[r²SCAN+rVV10] a free-standing (0001) film of 4 cation layers cut from hexagonal (P-3m1) La2O3, indexed on a 3.9 × 3.9 × 6.1 Å cell, 2×2 cell, with 3 HCl taken up on each face per 53 Å² cell (remark: not checked against measurements; the film left that phase as it relaxed, and what it became depends on the search; the phase may yet survive in DFT; sensitive to the arrangement of H): mean bond length of Cl bound to 3 cations (at the face with the lower vacuum level) = 2.97 Å, mean Bader charge of Cl bound to 3 cations (at the face with the lower vacuum level) = -0.75 e, mean bond length of O bound to 4 cations (at the face with the lower vacuum level) = 2.46 Å, mean Bader charge of O bound to 4 cations (at the face with the lower vacuum level) = -1.35 e, mean bond length of OH bound to 3 cations (at the face with the lower vacuum level) = 2.54 Å, mean Bader charge of OH bound to 3 cations (at the face with the lower vacuum level) = -0.73 e